At the r2SCAN level, Zn interstitial at the Ga-core Lomer dislocation in cubic GaAs (gallium monoarsenide) [F-43m, cubic] (Burgers vector 1/2⟨110⟩, line along ⟨110⟩, glide plane (001), core structure: 5/7 ring, one defect per 16.0 Å of line) (remark: the crystal between the cell's cores is strongly sheared) shows a Zn nearest-neighbour distance at the dislocation core (q = +2) of 2.50 Å, a Löwdin charge on Zn at the dislocation core in charge state +2 of 1.16 e, a core-centre distance of the minimum-energy site, charge +2 of 0.5 Å and an excess Voronoi volume, in the undecorated dislocation core, of the lowest-energy site for defect charge +2 of 8.5 %.